{"compound": "KRb3Pd2H4", "space_group": "Amm2", "method": "rev-vdW-DF2", "remark": "doubtful: it includes the strain energy of another functional's geometry", "mixing enthalpy with respect to I4/mmm Rb₂PdH₂ and I4/mmm K₂PdH₂ [meV/atom]": 3.989}
{"compound": "orthorhombic KRbPdH₂", "space_group": "Cmcm, No. 63", "method": "rev-vdW-DF2", "remark": "doubtful: it includes the strain energy of another functional's geometry", "mixing enthalpy with respect to I4/mmm Rb₂PdH₂ and I4/mmm K₂PdH₂ [meV/atom]": 4.788}